First-principles data

a free-standing (100) film of 6 cation layers cut from polar orthorhombic (Pca21) HfO2, polar axis c, 1×2 cell, bare, doped with 1 La for Hf and 1 interstitial H per 51 Å² cell, dopants in the outermost cation layer by PBEsol on r²SCAN+rVV10 geometries (remark: not checked against measurements; the doped film is only metastable) => dissolution energy of hexagonal La₂O₃ together with H₂O (displaced host cations form monoclinic HfO₂) -2.009 eV per La, change in vacuum-level discontinuity on dopant incorporation (surface near the dopants minus remote surface) -1.08 eV
a free-standing (101) film of 6 cation layers cut from tetragonal (P42/nmc) ZrO2, indexed on a 3.6 × 3.6 × 5.2 Å cell, bare, doped with 1 La for Zr and 1 interstitial H per 45 Å² cell, dopants in the middle layers by r²SCAN on r²SCAN+rVV10 geometries (remark: not checked against measurements) => dissolution energy of hexagonal La₂O₃ together with H₂O (displaced host cations form monoclinic ZrO₂) 0.254 eV per La, absolute change in vacuum-level offset upon doping 0.33 eV